{"formula": "bare Co(0001)", "case": "ordered monolayer of the phosphonic acid C12H27O3P (R-PO(OH)2 → RPO3* + H2, R = dodecyl), 4.76 molecules per nm², 1 per cell", "xc": "BEEF-vdW on rev-vdW-DF2 geometries", "remark": "not checked against measurements; uncertain by about 0.2 μB", "change in slab spin moment due to the molecular overlayer (ferromagnetic state) [μB per molecule]": 0.7}